| Compound | Space group | Case | Functional | Result |
|---|---|---|---|---|
| RuTa₅ | Cmmm | +4.5% strain along the [100] axis, no transverse cell relaxation | r²SCAN | softest optical mode frequency at q = 0 (negative if unstable) 98.58 1/cm |
| LaSb₂O₄I | P4/mmm | - | r2SCAN+D3(BJ)-ATM | average volume per atom 18.2 Å³ per atom |